First-principles data

| crystal | functional | intramolecular Pt–P bond length of the adsorbed species [angstrom] | maximum F-P bond length within the adsorbate [angstrom] |
|---|---|---|---|
| Pt(PF3)4 adsorbed on Pt(111) | rev-vdW-DF2 | 2.25 | 1.58 |